Computed values

InGa2Bi3 [P3m1] was studied in GGA-PBE, where its density of states within about 0.2 eV of the Fermi level equals 0.127 states/eV per atom.
CaHfRu₄Ge₄ [C2/m, No. 12] (+2.4% [001]/[010] shear strain) was studied in MS2, where its density of states within about 0.2 eV of the Fermi level equals 0.494 states/eV per atom.